Compound & Space group & System & Functional & Remark & Result \\
\hline
LiPrO2 & P21/c & self-trapped electron & DFT-r2SCAN & - & stabilisation energy of the self-trapped state 0.24 eV; level position below the CBM 1.15 eV; distortion energy E$_{dist}$ 0.91 eV \\
Na$_{3}$BP$_{2}$ & P2$_{1}$/c & small electron polaron & DFT-r2SCAN & - & stabilisation energy of the self-trapped state 0.22 eV; level position below the CBM 1.20 eV; distortion energy E$_{dist}$ 0.98 eV \\
Cu2SiSeS2 & Imm2 & self-trapped electron & DFT-r2SCAN & no self-trapped carrier was found & stabilisation energy of the self-trapped state 0.00 eV \\
BaTa2O6 & P-31m & self-trapped electron & DFT-r2SCAN & - & stabilisation energy of the self-trapped state 0.99 eV; level position below the CBM 2.41 eV; distortion energy E$_{dist}$ 1.42 eV; hopping barrier 0.21 eV \\